| Crystal | Theory | Remark | Shortest interatomic distance to Cu at the top of the lowest hopping barrier [angstrom] | Δz from the clean surface's topmost atom, at the saddle point of the hop with the lowest activation energy [angstrom] | Bader charge at the saddle point of the lowest-barrier hop [e] | Magnitude of the adatom's Hirshfeld spin moment at the transition state of the lowest-barrier hop [μB] |
|---|---|---|---|---|---|---|
| single molybdenum adatom on Cu(111) whose surface layer is a quarter Zn | r2SCAN+rVV10 | the added element's arrangement is assumed | 2.47 | 1.97 | 0.38 | 4.19 |